When Sc₂S₂Te(010) surface (Immm) (slab thickness = 12.6 Å) is calculated with HISS, the calculated band gap is 2.31 eV.
When Y₅HfP₆ (C2/m) is calculated with LDA, the mean density of states in a window of roughly ±0.4 eV centred on EF is 0.179 states/eV per atom.